compound & space group & case & method & result \\
\hline
Cd5S3Se2 & R3m & - & DFT (PBEsol) & electron band mass 0.08 m_e \\
lithium metathioborate & R3m & P = 2 GPa & AM05 & volume 14.6 Å³/atom \\